PBEsol run on tetragonal Sc2TiAlN in P4/mmm finished: volume per atom = 15.6 Å³ per atom
LDA run on orthorhombic ZnAg3 in Pmmm, using the MgAg3 cell parameters finished: electronic DOS in a window of about ±0.2 eV centered on the Fermi energy = 0.301 states/eV per atom, average Fermi velocity = 11.10 10⁵ m/s
PET-MAD-S 1.6 (machine-learned potential) run on rhombohedral AlGa4P4Sb in R3m finished: elastic modulus C44 = 38.52 GPa, Hill-averaged Poisson ratio = 0.252, Vickers hardness (empirical model) = 6.401 GPa, polycrystalline longitudinal sound velocity = 5.522 km s⁻¹, polycrystalline transverse sound velocity = 3.179 km s⁻¹, θ_D^el = 376.1 K
rev-vdW-DF2 run on monoclinic Ru2Co2Ni in P2/m, -3% equibiaxial strain in (001), other strain components zero finished: net magnetic moment μ = 0.68 Bohr magnetons per atom
r²SCAN run on Sr2CaSbBr2Cl in P4/mmm finished: volume per atom = 35.4 Å³ per atom
LAK run on SnCd3Te4 in I-42m finished: E_form = -0.44 eV atom⁻¹
mBEEF run on orthorhombic VHf2WC4 in Pmmm finished: electronic DOS in a window of about ±0.2 eV centered on the Fermi energy = 0.417 states/eV per atom
HSE06 run on tetragonal CsRbGeBr3Cl in I4mm finished: largest normal-mode wavenumber at the simulation cell's Brillouin-zone center = 161.1 cm-1
MACE-MPA-0 (machine-learned potential) run on In3GaP3Bi in Cm finished: Hill shear modulus = 18.04 GPa, aggregate Young's modulus Y (VRH) = 48.45 GPa, Hill-averaged Poisson ratio = 0.343, polycrystalline longitudinal sound velocity = 3.762 km s⁻¹, polycrystalline transverse sound velocity = 1.841 km s⁻¹, θ_D^el = 202.9 K
AM05 run on YZr3 in P4/mmm finished: volume per atom = 24.2 Å³ per atom
MACE-MPA-0 (machine-learned potential) run on Ti6Nb3NiPd2 in Cmmm finished: volume per atom = 16.4 Å³ per atom
r²SCAN run on B19 TiAu in Pmma, +1.5% equibiaxial strain in (001), other strain components zero finished: calculated band gap = 0.00 eV